[MS-PBEl] Nb₂V₃Rh [P6₃/mmc], Mo_V, 5.56% Mo: mean density of states in a window of roughly ±0.4 eV centred on EF = 1.027 states/eV per atom
[PBEsol] L21 ZrPd₂Sn: mean density of states in a window of roughly ±0.4 eV centred on EF = 0.458 states/eV per atom
[PBEsol] Fe₅Pt₃Ni₂ [P4/mmm], Pd_Ni, 25% Pd (remark: doubtful): mean density of states in a window of roughly ±0.4 eV centred on EF = 0.797 states/eV per atom, DOS spin polarization near EF = -40.74 %, total spin magnetic moment of the cell = 31.96 μB
[r2SCAN+D3(BJ)-ATM] Sc₄CSb₂ [I4/mmm]: mean density of states in a window of roughly ±0.4 eV centred on EF = 0.728 states/eV per atom
[BEEF-vdW] In₂SnBi₂ [C2/m], Al_Sn, 12.5% Al (remark: doubtful): mean density of states in a window of roughly ±0.4 eV centred on EF = 0.402 states/eV per atom
[PBEsol] HfTi₃Zn₈ [P3m1], neutral Zn_Ti (next to 4 Ti and 12 Zn), 36-atom cell: mean density of states in a window of roughly ±0.4 eV centred on EF = 0.716 states/eV per atom, DOS spin polarization near EF = -6.08 %, total spin magnetic moment of the cell = 9.716 μB, maximum local spin moment = 1.004 μB
[optB88-vdW] RuCoNi2Si8 [I4/mmm]: mean density of states in a window of roughly ±0.4 eV centred on EF = 0.313 states/eV per atom
[GAM] Au₂CuZrTe₄ [Fmm2]: mean density of states in a window of roughly ±0.4 eV centred on EF = 0.602 states/eV per atom
[TM] FeCo₄Al₃ [P4/mmm], neutral V_Fe, 32-atom cell: mean density of states in a window of roughly ±0.4 eV centred on EF = 0.501 states/eV per atom, DOS spin polarization near EF = -8.58 %, total spin magnetic moment of the cell = 14.53 μB, maximum local spin moment = 2.799 μB
[HISS] BaSr3Pd [Pm-3m], Cs substituting for Ba, 1 in 8: mean density of states in a window of roughly ±0.4 eV centred on EF = 0.739 states/eV per atom
[OFR2] Ti₂TaAl₉ [Fmmm], neutral V_Ti, 36-atom cell: mean density of states in a window of roughly ±0.4 eV centred on EF = 0.349 states/eV per atom
[r2SCAN+rVV10] La₂Ir₄ZnGe₃ [P4̄m2]: mean density of states in a window of roughly ±0.4 eV centred on EF = 0.510 states/eV per atom
[HSE06] Ba₂CuO₂F₂ [I4/mmm], neutral V_F, 35-atom cell: mean density of states in a window of roughly ±0.4 eV centred on EF = 0.074 states/eV per atom
[r2SCAN+SOC] 4H-Ag [P6₃/mmc], Li_Ag (site 2 of 2), 1 in 36: mean density of states in a window of roughly ±0.4 eV centred on EF = 0.265 states/eV per atom
[PBEsol] TiSnS₃Se [Imm2]: mean density of states in a window of roughly ±0.4 eV centred on EF = 0.282 states/eV per atom
[HSE03] Ru₆ZnSi₅ [C2/m], Pb_Si (site 1 of 3), 1 in 10: mean density of states in a window of roughly ±0.4 eV centred on EF = 0.201 states/eV per atom